Formula & Symmetry & Theory & Volume-normalized absorption cross section of a small nanosphere in water (400–700 nm) [μm²/μm³] & Volume-normalized absorption cross section of a small nanosphere in water (700–1350 nm) [μm²/μm³] \\
\hline
intermetallic Ba$_{2}$AgIn$_{3}$Sn$_{4}$ & P$\bar{4}$m2, no. 115 & r²SCAN & 13 & 5.3 \\